Formula & System & Theory & Remark & Quadrupole coupling constant CQ(²⁷Al) [MHz] & Electric field gradient asymmetry parameter & Atomic spin population (Voronoi partitioning) [electrons] & p-orbital spin population in the atom's PAW sphere [electrons] & Integrated d spin density inside the atomic PAW sphere [electrons] \\
\hline
wurtzite AlN & P_N, charge +3, spin 1/2, about C1 symmetry, nucleus: Al with 3 N at 1.83 to 1.86 Å and 1 P at 2.49 Å, 2.49 Å from the atom with the most spin & HSE06 hybrid DFT & a lower, rearranged state exists & 20.8 & 0.23 & 0.054 & 0.013 & 0.008 \\